{"compound": "PdRh2Te6", "space_group": "P-31m", "method": "r²SCAN+rVV10", "ε2 at 3 eV excluding the intraband (Drude) term": 12, "ε2 at 5 eV excluding the intraband (Drude) term": 4.4}
{"compound": "Zr2Pt", "space_group": "Pnma", "method": "r2SCAN", "ε2 at 0.5 eV excluding the intraband (Drude) term": 59, "ε2 at 0.75 eV excluding the intraband (Drude) term": 45, "ε2 at 1 eV excluding the intraband (Drude) term": 37, "ε2 at 1.25 eV excluding the intraband (Drude) term": 32, "ε2 at 1.5 eV excluding the intraband (Drude) term": 26, "ε2 at 2 eV excluding the intraband (Drude) term": 20}
{"compound": "TaRuIrPt", "space_group": "Pmmm", "method": "r2SCAN", "ε2 at 3 eV excluding the intraband (Drude) term": 34, "ε2 at 5 eV excluding the intraband (Drude) term": 13}
{"compound": "La2Ir4GaSi3", "space_group": "P-4m2", "method": "r2SCAN", "ε2 at 3 eV excluding the intraband (Drude) term": 13, "ε2 at 5 eV excluding the intraband (Drude) term": 7.7}
{"compound": "Ni4Zn3In", "space_group": "R-3m", "method": "r2SCAN", "ε2 at 3 eV excluding the intraband (Drude) term": 4.9, "ε2 at 5 eV excluding the intraband (Drude) term": 6.2}
{"compound": "La3PtNTe", "space_group": "P2_1/m", "method": "r²SCAN+rVV10", "ε2 at 3 eV excluding the intraband (Drude) term": 6.7, "ε2 at 5 eV excluding the intraband (Drude) term": 8.5}
{"compound": "W2IrB2", "space_group": "Immm", "method": "r2SCAN", "ε2 at 3 eV excluding the intraband (Drude) term": 19, "ε2 at 5 eV excluding the intraband (Drude) term": 13}
{"compound": "NbWMo4", "space_group": "Cmmm", "method": "r2SCAN", "ε2 at 0.5 eV excluding the intraband (Drude) term": 39, "ε2 at 0.75 eV excluding the intraband (Drude) term": 22, "ε2 at 1 eV excluding the intraband (Drude) term": 26, "ε2 at 1.25 eV excluding the intraband (Drude) term": 31, "ε2 at 1.5 eV excluding the intraband (Drude) term": 32, "ε2 at 2 eV excluding the intraband (Drude) term": 26}